Simulation summary

| compound | space group | system | functional | remark | energy of formation [eV] |
|---|---|---|---|---|---|
| Mg2GeSiO6 | R3, No. 146 | V_{O}^0 (site 2 of 2), pure-element reservoirs, 40-atom supercell | MACE-MPA-0 (machine-learned potential) | - | 5.37 |
| ZnSe | I-4m2, No. 119 | V_{Se}^0, 32-atom supercell at -1% equibiaxial strain parallel to (001), Se-rich growth conditions | DFT (PBE) | - | 3.38 |
| TiVRuC | P-3m1, No. 164 | Va_{Ti}^0, pure-element reservoirs, 32-atom supercell | DFT (PBEsol) | - | 5.17 |
| SbSeI | Pnma, No. 62 | Se_{I}^0, pure-element reservoirs, 24-atom supercell | PET-OMat-S+D3(BJ) (machine-learned potential) | - | 1.32 |
| GeBiSb3Te7 | P3m1 | neutral Sb-on-Te antisite (site 4 of 7), 36-atom cell, from the pure elements | rev-vdW-DF2 | - | 0.83 |
| alpha-cristobalite SiO2 | P41212, No. 92 | Cu_{i}^0, 24-atom supercell, O-rich conditions | MACE-MPA-0 (machine-learned potential) | - | 3.06 |
| Cu | I4/mmm, No. 139 | Cu_{i}^0, (001) biaxial strain ε = -0.8%, 27-atom cell, relative to the pure elements | DFT (PBEsol) | doubtful: it includes the strain energy of another functional's geometry | 3.84 |
| Ga3Al2BAsSb5 | P1, No. 1 | B_{i}^0, pure-element reservoirs, 24-atom supercell | DFT (PBE) | doubtful: it includes the strain energy of another functional's geometry | 2.59 |